With r²SCAN, we obtain for Zr on C's site in 4H-SiC (P63mc) (4H polytype, quasi-cubic (k) C site, charge +1, 1 unpaired electron, Zr relaxed off the site) an interatomic distance between Zr and the closest of the carbon atoms neighboring it or its unrelaxed position of 2.34 Å, a longitudinal spring constant between zirconium and its nearest carbon atom among the neighbors of its relaxed and initial positions of 8.9 eV/Å², an interatomic distance between Zr and the closest of the silicon atoms neighboring it or its unrelaxed position of 2.34 Å, a longitudinal spring constant between zirconium and its nearest silicon atom among the neighbors of its relaxed and initial positions of 13.9 eV/Å², a d(Zr–Si) for the 2nd–3rd closest Si neighboring Zr or its starting site of 2.37 Å and a longitudinal force constant between Zr and each of the 2nd to 3rd nearest Si atoms neighboring it or its starting site of 15.6 eV/Å².